DFT results

## melt-quenched amorphous hafnium niobium oxide (Nb/(Hf+Nb) = 0.25)
r2SCAN+rVV10 results
remark: a learned potential made the glass; this method failed its lab check; its conductivities tend to be low
100 K thermal conductivity by the Allen-Feldman (AF) method: 0.403 W/(m K)
150 K thermal conductivity by the Allen-Feldman (AF) method: 0.560 W/(m K)
200 K thermal conductivity by the Allen-Feldman (AF) method: 0.681 W/(m K)
250 K thermal conductivity by the Allen-Feldman (AF) method: 0.772 W/(m K)
400 K thermal conductivity by the Allen-Feldman (AF) method: 0.922 W/(m K)
500 K thermal conductivity by the Allen-Feldman (AF) method: 0.970 W/(m K)

## melt-quenched amorphous IZO (In:Zn = 59:41)
r2SCAN+rVV10 results
remark: a learned potential made the glass; this method failed its lab check; its conductivities tend to be low
100 K thermal conductivity by the Allen-Feldman (AF) method: 0.458 W/(m K)
150 K thermal conductivity by the Allen-Feldman (AF) method: 0.591 W/(m K)
200 K thermal conductivity by the Allen-Feldman (AF) method: 0.681 W/(m K)
250 K thermal conductivity by the Allen-Feldman (AF) method: 0.741 W/(m K)
400 K thermal conductivity by the Allen-Feldman (AF) method: 0.830 W/(m K)
500 K thermal conductivity by the Allen-Feldman (AF) method: 0.855 W/(m K)

## melt-quenched amorphous tantalum hafnium silicon oxide (Ta0.78Hf0.17Si0.05O2.39)
r2SCAN+rVV10 results
remark: a learned potential made the glass; this method failed its lab check; its conductivities tend to be low
100 K thermal conductivity by the Allen-Feldman (AF) method: 0.354 W/(m K)
150 K thermal conductivity by the Allen-Feldman (AF) method: 0.479 W/(m K)
200 K thermal conductivity by the Allen-Feldman (AF) method: 0.572 W/(m K)
250 K thermal conductivity by the Allen-Feldman (AF) method: 0.641 W/(m K)
400 K thermal conductivity by the Allen-Feldman (AF) method: 0.762 W/(m K)
500 K thermal conductivity by the Allen-Feldman (AF) method: 0.803 W/(m K)

## amorphous In50Ga35Zn9Al6 oxide
r2SCAN+rVV10 results
remark: a learned potential made the glass; this method failed its lab check; its conductivities tend to be low
100 K thermal conductivity by the Allen-Feldman (AF) method: 0.436 W/(m K)
150 K thermal conductivity by the Allen-Feldman (AF) method: 0.563 W/(m K)
200 K thermal conductivity by the Allen-Feldman (AF) method: 0.647 W/(m K)
250 K thermal conductivity by the Allen-Feldman (AF) method: 0.705 W/(m K)
400 K thermal conductivity by the Allen-Feldman (AF) method: 0.795 W/(m K)
500 K thermal conductivity by the Allen-Feldman (AF) method: 0.821 W/(m K)

## melt-quenched amorphous SiLaZrON (30.3 at.% Si, 5.7 at.% La, 1.9 at.% Zr, 40.4 at.% O and 21.7 at.% N)
r2SCAN+rVV10 results
remark: a learned potential made the glass; this method failed its lab check; its conductivities tend to be low
600 K thermal conductivity by the Allen-Feldman (AF) method: 1.03 W/(m K)

## melt-quenched amorphous zirconium titanium tantalum oxide (Ti/(Zr+Ti+Ta) = 0.22, Ta/(Zr+Ti+Ta) = 0.13)
r2SCAN+rVV10 results
remark: a learned potential made the glass; this method failed its lab check; its conductivities tend to be low
600 K thermal conductivity by the Allen-Feldman (AF) method: 1.21 W/(m K)

## melt-quenched amorphous IGTO (Sn:In:Ga = 42:31:27)
r2SCAN+rVV10 results
remark: a learned potential made the glass; this method failed its lab check; its conductivities tend to be low
600 K thermal conductivity by the Allen-Feldman (AF) method: 0.931 W/(m K)

## melt-quenched amorphous Si-C-O (26 at.% C and 10 at.% O, balance Si, mass density 2.358 g cm⁻³)
r2SCAN+rVV10 results
remark: a learned potential made the glass; this method failed its lab check; its conductivities tend to be low
100 K thermal conductivity by the Allen-Feldman (AF) method: 0.385 W/(m K)
150 K thermal conductivity by the Allen-Feldman (AF) method: 0.548 W/(m K)
200 K thermal conductivity by the Allen-Feldman (AF) method: 0.649 W/(m K)
250 K thermal conductivity by the Allen-Feldman (AF) method: 0.712 W/(m K)
400 K thermal conductivity by the Allen-Feldman (AF) method: 0.802 W/(m K)
500 K thermal conductivity by the Allen-Feldman (AF) method: 0.827 W/(m K)

## melt-quenched amorphous Se-Sb (47 at.% Sb, balance Se)
r2SCAN+rVV10 results
remark: a learned potential made the glass; this method failed its lab check; its conductivities tend to be low
600 K thermal conductivity by the Allen-Feldman (AF) method: 0.178 W/(m K)

## melt-quenched amorphous B0.5N0.5:H (8 at.% H, mass density 2.975 g cm⁻³)
r2SCAN+rVV10 results
remark: a learned potential made the glass; the glass is under strong stress; this method failed its lab check; its conductivities tend to be low
600 K thermal conductivity by the Allen-Feldman (AF) method: 3.13 W/(m K)

## melt-quenched amorphous silicon germanium zinc titanium oxide (Ge/(Si+Ge+Zn+Ti) = 0.25, Zn/(Si+Ge+Zn+Ti) = 0.12, Ti/(Si+Ge+Zn+Ti) = 0.07)
r2SCAN+rVV10 results
remark: a learned potential made the glass; this method failed its lab check; its conductivities tend to be low
100 K thermal conductivity by the Allen-Feldman (AF) method: 0.388 W/(m K)
150 K thermal conductivity by the Allen-Feldman (AF) method: 0.502 W/(m K)
200 K thermal conductivity by the Allen-Feldman (AF) method: 0.575 W/(m K)
250 K thermal conductivity by the Allen-Feldman (AF) method: 0.626 W/(m K)
400 K thermal conductivity by the Allen-Feldman (AF) method: 0.717 W/(m K)
500 K thermal conductivity by the Allen-Feldman (AF) method: 0.751 W/(m K)

## melt-quenched amorphous Ge-S-Ga (34 at.% S and 16 at.% Ga, balance Ge)
r2SCAN+rVV10 results
remark: a learned potential made the glass; this method failed its lab check; its conductivities tend to be low
100 K thermal conductivity by the Allen-Feldman (AF) method: 0.259 W/(m K)
150 K thermal conductivity by the Allen-Feldman (AF) method: 0.291 W/(m K)
200 K thermal conductivity by the Allen-Feldman (AF) method: 0.306 W/(m K)
250 K thermal conductivity by the Allen-Feldman (AF) method: 0.314 W/(m K)
400 K thermal conductivity by the Allen-Feldman (AF) method: 0.324 W/(m K)
500 K thermal conductivity by the Allen-Feldman (AF) method: 0.326 W/(m K)

## melt-quenched amorphous zinc aluminum indium oxide (Al/(Zn+Al+In) = 0.31, In/(Zn+Al+In) = 0.05)
r2SCAN+rVV10 results
remark: a learned potential made the glass; this method failed its lab check; its conductivities tend to be low
600 K thermal conductivity by the Allen-Feldman (AF) method: 0.851 W/(m K)

## amorphous Hf75Sr25 oxide
r2SCAN+rVV10 results
remark: a learned potential made the glass; this method failed its lab check; its conductivities tend to be low
100 K thermal conductivity by the Allen-Feldman (AF) method: 0.396 W/(m K)
150 K thermal conductivity by the Allen-Feldman (AF) method: 0.529 W/(m K)
200 K thermal conductivity by the Allen-Feldman (AF) method: 0.627 W/(m K)
250 K thermal conductivity by the Allen-Feldman (AF) method: 0.698 W/(m K)
400 K thermal conductivity by the Allen-Feldman (AF) method: 0.809 W/(m K)
500 K thermal conductivity by the Allen-Feldman (AF) method: 0.843 W/(m K)

## melt-quenched amorphous S-As-Se (33 at.% As and 28 at.% Se, balance S)
r2SCAN+rVV10 results
remark: a learned potential made the glass; this method failed its lab check; its conductivities tend to be low
100 K thermal conductivity by the Allen-Feldman (AF) method: 0.126 W/(m K)
150 K thermal conductivity by the Allen-Feldman (AF) method: 0.134 W/(m K)
200 K thermal conductivity by the Allen-Feldman (AF) method: 0.138 W/(m K)
250 K thermal conductivity by the Allen-Feldman (AF) method: 0.140 W/(m K)
400 K thermal conductivity by the Allen-Feldman (AF) method: 0.142 W/(m K)
500 K thermal conductivity by the Allen-Feldman (AF) method: 0.142 W/(m K)

## amorphous As42Te39Se19
r2SCAN+rVV10 results
remark: a learned potential made the glass; this method failed its lab check; its conductivities tend to be low
100 K thermal conductivity by the Allen-Feldman (AF) method: 0.126 W/(m K)
150 K thermal conductivity by the Allen-Feldman (AF) method: 0.131 W/(m K)
200 K thermal conductivity by the Allen-Feldman (AF) method: 0.133 W/(m K)
250 K thermal conductivity by the Allen-Feldman (AF) method: 0.134 W/(m K)
400 K thermal conductivity by the Allen-Feldman (AF) method: 0.135 W/(m K)
500 K thermal conductivity by the Allen-Feldman (AF) method: 0.135 W/(m K)